When an O atom (bonded to 1 Ga and 2 Zn; 3.61 Å from the defect) at interstitial H (charge -1; as a hydroxyl; nearest metals Zn at 2.5 Å, In at 2.6 Å, Zn at 2.6 Å, In at 3.0 Å and Zn at 3.0 Å) in low-density non-crystalline InGaZnO4 (mass density 4.75 g/cm³) is calculated with DFT (r2SCAN) (remark: not checked against measurements; a learned potential made the glass; it may ionize in a larger cell; metals trap two of the electrons, and in HSE06 such forms are almost never as stable as charge +1; without the cell's charged background, about 0.2 eV higher per unit of positive charge; with the core hole its sign may differ), the initial-state O 1s binding-energy shift (relative to its element's mean in the defect-free film) is 0.04 eV and the initial-state O 1s binding-energy shift (relative to the same atom without the defect) is 0.17 eV.